Computed values

Crystal & Space group & Theory & Remark & Result \\
\hline
Ti2CuGa3 & Cm & r2SCAN & metallic, and in good metals electrons carry most of the heat & bulk-to-shear modulus ratio 1.67; longitudinal sound velocity 5.80 km s⁻¹; transverse sound velocity 3.35 km s⁻¹; vm 3.72 km s⁻¹; Debye characteristic temperature 450 K; minimum lattice thermal conductivity 1.2 W m⁻¹ K⁻¹ \\
Ag₅Cl₈Cu & I4̄, no. 82 & r2SCAN+rVV10 & - & μ0M 0.064 T; spin polarization of the density of states at the Fermi level -25 % \\